Simulation summary

- RhMn2Se4 (space group C2/m, monoclinic): r2SCAN mean atomic volume 19.4 Å³ per atom
- GdBiCu2O2Se2 (space group P4mm): r2SCAN mean atomic volume 17.0 Å³ per atom
- Zn2Rh4MgSi (space group P4/mmm, tetragonal): r2SCAN mean atomic volume 13.3 Å³ per atom
- BiSn2Ag (space group Cmcm, orthorhombic): r2SCAN+rVV10 mean atomic volume 25.5 Å³ per atom